{"compound": "quartz (silicon(IV) oxide)", "space_group": "P3_221, no. 154", "system": "Re_Si, charge state +2, total spin 1/2, approximate point group C2", "method": "DD-PBE0 on HSE06 geometries", "spin population summed over all O atoms [electrons]": 0.31, "spin population summed over all Re atoms [electrons]": 0.68, "spin population summed over all Si atoms [electrons]": 0.01}